Crystal; Functional; Remark; Result
a-C0.78H0.22 (1.914 g/cc); r2SCAN+rVV10; a learned potential made the glass; "Young's modulus 177.931 GPa; mean coordination 3.115; mean bond length 1.440 Å; formation energy 0.353 eV/atom; pressure -0.087 GPa"
a-Si0.69N0.16H0.15 (2.211 g/cc); r2SCAN+rVV10; a learned potential made the glass; "Young's modulus 101.772 GPa; mean coordination 3.800; mean bond length 2.186 Å; formation energy -0.074 eV/atom; pressure -1.122 GPa"
a-Si0.48C0.12N0.4 (2.466 g/cc); r2SCAN+rVV10; a learned potential made the glass; "Young's modulus 186.024 GPa; mean bond length 1.843 Å; formation energy -0.582 eV/atom; pressure -8.094 GPa"
amorphous Si71N18H11 at 2.318 g/cm³; r2SCAN+rVV10; a learned potential made the glass; "Young's modulus 117.756 GPa; mean coordination 3.768; mean bond length 2.171 Å; formation energy -0.104 eV/atom; pressure -1.079 GPa"
a-C0.9Si0.1 (3.235 g/cc); r2SCAN+rVV10; a learned potential made the glass; "Young's modulus 620.132 GPa; mean coordination 3.836; mean bond length 1.613 Å; formation energy 0.600 eV/atom; pressure 10.367 GPa"
amorphous C71H29 at 2.813 g/cm³; r2SCAN+rVV10; a learned potential made the glass; "Young's modulus 536.882 GPa; mean coordination 3.733; mean bond length 1.500 Å; formation energy 0.391 eV/atom; pressure 32.260 GPa"
a-Si0.57C0.15N0.11H0.17 (2.375 g/cc); r2SCAN+rVV10; a learned potential made the glass; "Young's modulus 136.470 GPa; mean bond length 2.061 Å; formation energy -0.035 eV/atom; pressure -0.303 GPa"
a-Si0.46B0.54 (2.346 g/cc); r2SCAN+rVV10; a learned potential made the glass; "Young's modulus 165.370 GPa; mean coordination 4.913; mean bond length 2.027 Å; formation energy 0.309 eV/atom; pressure -3.430 GPa"
a-Si0.87N0.13 (2.555 g/cc); r2SCAN+rVV10; a learned potential made the glass; "Young's modulus 131.096 GPa; mean bond length 2.230 Å; formation energy 0.048 eV/atom; pressure 1.924 GPa"
amorphous B52H27N15C6 at 1.741 g/cm³; r2SCAN+rVV10; a learned potential made the glass; "Young's modulus 115.181 GPa; mean coordination 4.484; mean bond length 1.668 Å; formation energy -0.263 eV/atom; pressure 1.307 GPa"
a-C0.7Si0.3 (2.826 g/cc); r2SCAN+rVV10; a learned potential made the glass; "Young's modulus 320.814 GPa; mean bond length 1.773 Å; formation energy 0.495 eV/atom; pressure -1.762 GPa"
a-Si0.54B0.46 (2.267 g/cc); r2SCAN+rVV10; a learned potential made the glass; "Young's modulus 143.316 GPa; mean coordination 4.723; mean bond length 2.065 Å; formation energy 0.300 eV/atom; pressure -4.023 GPa"
a-B72N16C12 (2.865 g/cc); r2SCAN+rVV10; a learned potential made the glass; "Young's modulus 492.015 GPa; mean coordination 4.920; mean bond length 1.678 Å; formation energy -0.058 eV/atom; pressure 11.798 GPa"
a-Si0.26C0.5H0.24 (2.447 g/cc); r2SCAN+rVV10; a learned potential made the glass; "Young's modulus 211.616 GPa; mean bond length 1.805 Å; formation energy 0.198 eV/atom; pressure 2.830 GPa"
a-C54B46 (2.424 g/cc); r2SCAN+rVV10; a learned potential made the glass; "Young's modulus 308.838 GPa; mean coordination 3.817; mean bond length 1.597 Å; formation energy 0.374 eV/atom; pressure 0.426 GPa"
a-Si0.2B0.61C0.14N0.05 (2.102 g/cc); r2SCAN+rVV10; a learned potential made the glass; "Young's modulus 175.536 GPa; mean coordination 4.500; mean bond length 1.829 Å; formation energy 0.252 eV/atom; pressure -5.410 GPa"
a-C–H (60 at.% C and 40 at.% H, 2.391 g/cc); r2SCAN+rVV10; a learned potential made the glass; "Young's modulus 343.986 GPa; mean coordination 3.667; mean bond length 1.496 Å; formation energy 0.240 eV/atom; pressure 23.081 GPa"
a-C0.8Si0.2 (2.629 g/cc); r2SCAN+rVV10; a learned potential made the glass; "Young's modulus 277.271 GPa; mean coordination 3.484; mean bond length 1.663 Å; formation energy 0.524 eV/atom; pressure 2.191 GPa"
a-Si0.75C0.18N0.07 (2.169 g/cc); r2SCAN+rVV10; a learned potential made the glass; "Young's modulus 112.190 GPa; mean bond length 2.162 Å; formation energy 0.204 eV/atom; pressure -4.785 GPa"
a-Si0.51N0.18H0.31 (1.991 g/cc); r2SCAN+rVV10; a learned potential made the glass; "Young's modulus 73.800 GPa; mean bond length 2.082 Å; formation energy -0.207 eV/atom; pressure -0.531 GPa"
a-Si0.52C0.2N0.28 (2.580 g/cc); r2SCAN+rVV10; a learned potential made the glass; "Young's modulus 208.213 GPa; mean bond length 1.912 Å; formation energy -0.338 eV/atom; pressure -9.678 GPa"
a-Si0.35C0.2N0.3H0.15 (2.798 g/cc); r2SCAN+rVV10; a learned potential made the glass; "Young's modulus 245.897 GPa; mean bond length 1.782 Å; formation energy -0.502 eV/atom; pressure -0.265 GPa"
a-Si0.6N0.4 (2.742 g/cc); r2SCAN+rVV10; a learned potential made the glass; "Young's modulus 196.424 GPa; mean coordination 3.610; mean bond length 1.956 Å; formation energy -0.628 eV/atom; pressure -1.173 GPa"
a-C0.75Si0.25 (2.468 g/cc); r2SCAN+rVV10; a learned potential made the glass; "Young's modulus 213.377 GPa; mean coordination 3.388; mean bond length 1.703 Å; formation energy 0.540 eV/atom; pressure -0.424 GPa"
a-Si0.25C0.41H0.34 (1.830 g/cc); r2SCAN+rVV10; a learned potential made the glass; "Young's modulus 103.046 GPa; mean bond length 1.856 Å; formation energy 0.072 eV/atom; pressure -3.089 GPa"
a-Si0.57H0.43 (2.102 g/cc); r2SCAN+rVV10; a learned potential made the glass; "Young's modulus 78.287 GPa; mean coordination 4.006; mean bond length 2.314 Å; formation energy 0.211 eV/atom; pressure 6.118 GPa"
a-Si0.62B0.16H0.22 (1.981 g/cc); r2SCAN+rVV10; a learned potential made the glass; "Young's modulus 81.989 GPa; mean coordination 4.150; mean bond length 2.251 Å; formation energy 0.261 eV/atom; pressure -1.922 GPa"
amorphous Si73H27 at 1.914 g/cm³; r2SCAN+rVV10; a learned potential made the glass; "Young's modulus 63.033 GPa; mean coordination 3.993; mean bond length 2.350 Å; formation energy 0.211 eV/atom; pressure 0.544 GPa"
amorphous Si57C28N15 at 2.334 g/cm³; r2SCAN+rVV10; a learned potential made the glass; "Young's modulus 156.432 GPa; mean bond length 1.973 Å; formation energy 0.003 eV/atom; pressure -7.615 GPa"
a-Si0.66H0.34 (2.218 g/cc); r2SCAN+rVV10; a learned potential made the glass; "Young's modulus 92.537 GPa; mean bond length 2.318 Å; formation energy 0.233 eV/atom; pressure 5.857 GPa"
amorphous C35N31Si27O7 at 2.504 g/cm³; r2SCAN+rVV10; a learned potential made the glass; "Young's modulus 179.446 GPa; mean coordination 3.129; mean bond length 1.650 Å; formation energy -0.469 eV/atom; pressure -1.067 GPa"
amorphous Si54C38H8 at 2.327 g/cm³; r2SCAN+rVV10; a learned potential made the glass; "Young's modulus 155.787 GPa; mean bond length 1.993 Å; formation energy 0.242 eV/atom; pressure -5.528 GPa"